[ωB97M-V/SMD//B3LYP-D4 with no outer waters] aqueous conversion of [Hg(NO3)2(H2O)4] (distorted octahedral, singlet, ligand bound by 2 O) to [Hg(NO3)2(H2O)2] (seesaw, singlet, ligand bound by 2 O), balanced by liquid water; ligand, in any protonation state: nitrate (remark: not checked against measurements): standard Gibbs energy change at 25 °C = -11.2 kJ/mol
[r2SCAN-D4/SMD//B3LYP-D4 with no outer waters] aqueous conversion of [Sn(C2O4)(OH)]⁻ (distorted trigonal pyramidal, singlet, ligand bound by 2 carboxyl O) to [Sn(C2O4)(OH)(H2O)]⁻ (seesaw, singlet, ligand bound by 2 carboxyl O), balanced by liquid water; ligand, in any protonation state: oxalate (remark: not checked against measurements): standard Gibbs energy change at 25 °C = 5.9 kJ/mol
[PBE0-D3(BJ)/SMD//B3LYP-D4 with no outer waters] aqueous conversion of [Co(C2HO4)(H2O)5]²⁺ (octahedral, singlet, ligand bound by 1 carboxyl O, protonated at carboxyl O) to [Co(C2HO4)(H2O)4]²⁺ (octahedral, singlet, ligand bound by 2 carboxyl O, protonated at carboxyl O), balanced by liquid water; ligand, in any protonation state: oxalate (remark: not checked against measurements): standard Gibbs energy change at 25 °C = -3.2 kJ/mol
[LC-ωPBE-D3(BJ)/SMD//B3LYP-D4 with no outer waters] aqueous conversion of [WF4(OH)(H2O)]⁻ (octahedral, triplet) to [WF4(OH)(H2O)]⁻ (octahedral, singlet) (remark: not checked against measurements): standard Gibbs energy change at 25 °C = 94.2 kJ/mol
[r2SCAN-D4/SMD//B3LYP-D4 with no outer waters] aqueous conversion of [Ag(NO3)2(H2O)2]⁻ (roughly seesaw, singlet, ligand bound by 2 O) to [Ag(NO3)2]⁻ (linear, singlet, ligand bound by 2 O), balanced by liquid water; ligand, in any protonation state: nitrate (remark: not checked against measurements): standard Gibbs energy change at 25 °C = -14.5 kJ/mol
[ωB97M-V/SMD//B3LYP-D4 with no outer waters] aqueous conversion of [VO(C2H5O7P2)(OH)(H2O)2]²⁻ (distorted octahedral, doublet, ligand bound by 2 phosphoryl O, protonated at alcohol O and phosphoryl O) to [VO(C2H4O7P2)(H2O)2]²⁻ (trigonal bipyramidal, doublet, ligand bound by 2 phosphoryl O, protonated at alcohol O), balanced by liquid water; ligand, in any protonation state: 1-hydroxyethane-1,1-diphosphonate (remark: not checked against measurements): standard Gibbs energy change at 25 °C = 15.0 kJ/mol
[ωB97M-V/SMD//B3LYP-D4 with no outer waters] aqueous conversion of [Zr(C4H3O6)(OH)2(H2O)2]⁻ (distorted pentagonal bipyramidal, singlet, ligand bound by 1 alcohol O, 1 alcohol OH and 1 carboxyl O, protonated at coordinated alcohol O) to [Zr(C4H4O6)(OH)3(H2O)2]⁻ (octahedral, singlet, ligand bound by 1 carboxyl O, protonated at alcohol O ×2), balanced by liquid water; ligand, in any protonation state: L-tartrate (remark: not checked against measurements): standard Gibbs energy change at 25 °C = 2.1 kJ/mol